Computed values

aluminum tungstate (Pbcn) was studied in LAK, where its ΔEf equals -2.7 eV atom⁻¹.